First-principles data

ZrPd3 [I4/mmm], on the lattice of TaPd3 by r2SCAN -> resistivity–mean free path product in the basal plane 15.37 10⁻¹⁶ Ω m², bulk resistivity × MFP, c direction 17.21 10⁻¹⁶ Ω m²
ScW [P4/nmm], on the lattice of TiW by PBEsol -> resistivity–mean free path product in the basal plane 8.510 10⁻¹⁶ Ω m², bulk resistivity × MFP, c direction 15.34 10⁻¹⁶ Ω m²
BaAgSi [P6_3/mmc] by PBEsol -> resistivity–mean free path product in the basal plane 10.91 10⁻¹⁶ Ω m², bulk resistivity × MFP, c direction 41.78 10⁻¹⁶ Ω m², polycrystalline Poisson's ratio ν (Hill average) 0.321, speed of sound (longitudinal, polycrystalline) 3.774 km s⁻¹, S-wave velocity of the polycrystalline material 1.938 km s⁻¹, θD from elastic constants 215.7 K
CaIrCuSi2 [I-4m2] by PBEsol -> resistivity–mean free path product in the basal plane 12.04 10⁻¹⁶ Ω m², bulk resistivity × MFP, c direction 14.18 10⁻¹⁶ Ω m², polycrystalline Poisson's ratio ν (Hill average) 0.305, speed of sound (longitudinal, polycrystalline) 5.282 km s⁻¹, S-wave velocity of the polycrystalline material 2.800 km s⁻¹, θD from elastic constants 368.7 K